Computed values

crystal  space group  theory  mh* along b [mₑ]  hole effective mass along the a axis [mₑ]
Tl2FeCl4  P21  r2SCAN+U+rVV10  7.5  9.8